DFT results

Formula; Symmetry; Theory; Bulk modulus B0 [GPa]
trigonal potassium germanium fluoride; -; r2SCAN; 34
Sr2FeF7; P21/c; r2SCAN+U; 80
tetragonal Mo4MnSiB2; I4/mcm; r2SCAN; 265
tetragonal TaMoN; P4/nmm; r2SCAN; 323